Computed values

Q: What does PBE0-D3(BJ)//ωB97X-D3(BJ) give for the gas-phase reaction e + InCl2(NSi2H6) → InCl2 + NSi2H6⁺ + 2e with rearrangement of the cation (remark: not checked against measurements)?
A: The thermochemical threshold energy at 0 K is 8.91 eV.

Task: estimate the HSE06 ΔSCF on r²SCAN+rVV10 geometries result for a C atom (in CHF2; bonded to H and 2 F, and to C of the surface) of reacted CF2 (turned into CHF2 (with H from the slab, on C)) on amorphous SiO2 with 4.1 Si-CH3 per nm² (coverage 0.69 per nm²) (remark: its lab check passed, but had no case like this; one small patch, and a learned potential made the glass; other products may be lower).
Answer: core-level C 1s binding energy (from the vacuum level of the adsorbate-free surface, calibrated to one measured line) 294.73 eV

Q: What does ωB97M-V/SMD//B3LYP-D4 give for the aqueous cleavage of the Si-H bond of Si(SiH3)3-H (a cluster model of silicon) by HF with acetic acid (3 further explicit waters, etchant at 1 mol/L, its parts already together, direct path with no adduct) (remark: this method missed its lab check; the change with temperature is unreliable)?
A: The Gibbs energy barrier at 80 °C (largest rise from the reactants or any minimum reached first) is 99.3 kJ/mol and the log10 of the Eyring rate per bond in s⁻¹ (80 °C, 1 mol/L of preassociated etchant) is -1.8.

Task: estimate the transition-state theory on PBE0-D3(BJ) result for the gas-phase reaction SnEt4 + HF → SnEt3F + C2H6 (remark: not checked against measurements; the barrier from the reactants' complex may be much higher).
Answer: log10 of the rate per molecule in s⁻¹ under 100 Pa of the co-reactant (200 °C) -5.6, log10 of the rate per molecule in s⁻¹ under 100 Pa of the co-reactant (300 °C) -4.1 and log10 of the rate per molecule in s⁻¹ under 100 Pa of the co-reactant (400 °C) -3.0

Task: estimate the r²SCAN-D4//ωB97X-D3(BJ) result for the gas-phase dissociative electron attachment e⁻ + GeHEt3 → GeEt3 + H⁻ (remark: not checked against measurements).
Answer: thermochemical threshold energy at 0 K 2.81 eV

Task: estimate the PBE0-D3(BJ)//ωB97X-D3(BJ) result for the gas-phase dissociative electron attachment e⁻ + WEtF5 → WF5 + C2H5⁻ (remark: not checked against measurements).
Answer: thermochemical threshold energy at 0 K 2.29 eV

Task: estimate the optB88-vdW on rev-vdW-DF2 geometries result for an ordered monolayer of the alcohol C8H18O (R-OH → RO* + ½ H2, R = octyl) on pristine Ru(0001) (3.97 molecules per nm², 1 per cell) (remark: not checked against measurements; noisy by about 0.05 eV).
Answer: work function of the uncoated surface 5.32 eV

Q: What does HSE06-D3(BJ)//r²SCAN+rVV10 give for the reaction N-H* + SiH2(NEt2)2 → N-SiH2(NEt2)* + HNEt2 (SiH2(NEt2)2 = bis(diethylamino)silane) on amorphous Si3N4 with surface densities of 4.3 NH2 and 4.3 NH per nm² (2.33 nm² cell) (remark: r2SCAN+rVV10 missed its lab check on barriers; its edge-sharing tetrahedra may be unusually reactive; one patch of a glass that a learned potential made; the slab has a lower form)?
A: The activation barrier (from the adsorbed state) is 1.34 eV and the transition-state energy (relative to the separated reactants) is 0.33 eV.

Q: What does rev-vdW-DF2 give for the decomposition of chemisorbed or physisorbed SiF2 to surface-bound SiF and F on Ni/Si-terminated NiSi(111) (remark: this method missed its lab check; the surface itself rearranges; no saddle, as the path falls straight to the products)?
A: The energy of the proposed path's top above the adsorbed reactant is 0.39 eV and the energy of the proposed path's top relative to the gas-phase reactant is -1.71 eV.

Task: estimate the DFT-PBEsol result for the band of the C-H stretch of CH bonded to two C and Hf (the lower in wavenumber of 2 such; one mode per cell) at the reacting site after the step O-H* + Hf(MeCp)2Me(OMe) → O-Hf(MeCp)2(OMe)* + CH4 on hydroxylated α-Al2O3(0001), with 15.3 bridging OH per nm² (1.4 nm² cell) (remark: not checked against measurements; the product may have lower forms).
Answer: infrared intensity (per cell, field normal to the surface) 2.7 km/mol

Task: estimate the DFT-r2SCAN result for an O vacancy (charge +1; the missing O was bonded to 1 In, 1 Ga and 1 Zn; nearest metals In at 1.8 Å, Zn at 2.0 Å, Ga at 2.8 Å, In at 3.6 Å and Zn at 4.0 Å) in InGaZnO4 (amorphous, low density, 4.75 g/cm³) (remark: not checked against measurements; a learned potential made the glass; this form is never the stable one in HSE06).
Answer: standard deviation of the whole ESR pattern from In, Ga and H hyperfine splittings 410.4 mT, standard deviation of the whole ESR pattern from In, Ga and H hyperfine splittings (without the nucleus that adds most) 2.3 mT and participation ratio of the spin (as a share of a cell of about 170 atoms) 0.032

Q: What does r²SCAN+rVV10 give for wurtzite AlN with 8.33% La on the cation sublattice (stress-free, one quasi-random Al44La4N48 cell) (remark: this method missed its lab check)?
A: The optical permittivity perpendicular to c is 4.67 and the optical permittivity along c is 4.82.

Task: estimate the r²SCAN ΔSCF on r²SCAN+rVV10 geometries result for a surface Al atom (bonded to 6 Ni and 4 Al, and to N of the adsorbate; 0.1 Å above the adsorbate-free surface's top heavy atom) beside intact adsorbed N2O on bare NiAl(110) (coverage 1.08 per nm²) (remark: its lab check passed, but had no case like this; at best metastable, as a reacted form is lower).
Answer: core-level Al 2p3/2 binding-energy shift (relative to the substrate's own line) 0.26 eV, initial-state part of the Al 2p3/2 shift (relative to the substrate's own line) 0.29 eV and final-state (screening) part of the Al 2p3/2 shift (relative to the substrate's own line) -0.03 eV

Q: What does HSE06 on r²SCAN+rVV10 geometries give for antiparallel bilayer HfS2 with AbC AcB stacking (under a vertical pressure of 1 GPa, sites lettered from the bottom, anions in capitals) (remark: not checked against measurements)?
A: The calculated band gap is 2.03 eV.

Task: estimate the optB86b-vdW on r²SCAN geometries result for Cu diffusion by exchange with a vacancy in Ta2N (P-31m, no. 162) (on Ta's site, paired with a vacancy of Ta, rich limits set by the pure elements or spontaneous vacancies, ignoring other compounds) (remark: the same calculation in r2SCAN missed its lab check; diffusion in real samples may be far faster).
Answer: activation energy of diffusion with equilibrium vacancies (Ta-rich) 5.73 eV and activation energy of diffusion with equilibrium vacancies (N-rich) 4.18 eV

Task: estimate the r²SCAN on r²SCAN+rVV10 geometries result for a surface Al atom (bonded to 6 Ru and 4 Al, and to Si of the adsorbate; 0.1 Å above the adsorbate-free surface's top heavy atom) beside intact adsorbed SiI4 on clean (110) surface of RuAl (coverage 1.00 per nm²) (remark: at best metastable, as a reacted form is lower).
Answer: Bader charge of Al (ground state) 1.77 e and Bader charge of Al (with the core hole, counting its charge) 0.30 e